DFT results

hexagonal ZrO was studied in LDA, where its DOS within ~0.4 eV of EF equals 0.114 states/eV per atom.

rhombohedral RbMoBr6 (R-3m) was studied in BEEF-vdW, where its net spin moment equals 0.1 μB per atom.

Within SevenNet-l3i5 (machine-learned potential), monoclinic TaNbVO6 (Cm) is found to have a compression modulus of 108 GPa.

Within PBEsol, a neutral V_Au center in tetragonal Zr6AuAg (I4/mmm) (32-site supercell) is found to have a DOS within ~0.4 eV of EF of 0.871 states/eV per atom.

Within LDA, Ti2InN (P63/mmc) is found to have a DOS within ~0.4 eV of EF of 0.539 states/eV per atom.

Within HSE06, the (010) monoclinic Ga3Al2P2Sb3 surface (Cm) (slab thickness = 6.2 Å) is found to have a calculated band-gap energy of 0.7 eV.

the (10-10) hexagonal SrNiO3 surface (P6_3mc) (slab thickness = 4.6 Å) was studied in HSE06+BSE, where its EB of the lowest-lying direct exciton equals 2.247 eV and its spectral position of the lowest-energy bright exciton equals 2.534 eV.

Within MACE-MPA-0 (machine-learned potential), orthorhombic Sr2CuS2O (Immm) is found to have an elastic-constant Debye temperature TD of 277.1 K.

The (11-20) surface of Hf2ZnC (R-3m) (8.1 Å film) was studied in SG4, where its vacuum work function equals 3.2 eV.

The (101) surface of MnRh5In4 (P4/mmm) (9.3 Å film) was studied in HSE06, where its calculated band-gap energy equals 0.0 eV.

A K_Ba center (site 1 of 2) in trigonal Ba3YHf2O9 (P-3m1) (16.7% K-doped) was studied in r²SCAN, where its cell length a equals 6.020 Å, its lattice parameter c equals 7.368 Å, its average nearest-neighbor distance at the 12-coordinate dopant site equals 3.031 Å and its relative change in volume per atom equals -0.144 %.

Within r²SCAN+rVV10, Co substituting for Ir in IrPd7 (Fm-3m) (1 in 4) (remark: doubtful) is found to have a substitution energy of -0.5 eV.

monoclinic MgAg5Ga6 (C2/m) was studied in r²SCAN+D3(BJ)-ATM, where its formation energy per atom equals 0.0 eV per atom.

Sc2InGaO6 (R-3) was studied in PBEsol, where its electron band mass equals 0.45 m_0.

Measurements on InP (F-43m) find a formation enthalpy of -88.7 kJ/mol (298 K). tetragonal InP (P4_2/mnm) was studied in vdW-DF3-opt2 (remark: doubtful: it includes the strain energy of another functional's geometry), where its formation energy per atom equals -0.1 eV per atom.

A neutral Mo vacancy (site 3 of 4) in NbMo15 (Pm-3m) (32-atom cell, Mo-rich) was studied in r²SCAN, where its ΔEf equals 3.5 eV.